Calculated properties

formula & symmetry & functional & result \\
\hline
BaOPdS$_{2}$ & Cmcm, #63 & PBEsol & lowest zone-centre optic mode frequency (negative when imaginary) -81.43 cm^-1 \\
Ag$_{2}$Br$_{2}$CdI$_{2}$ & P1, #1 & LDA & electron effective mass m* 0.20 m0 \\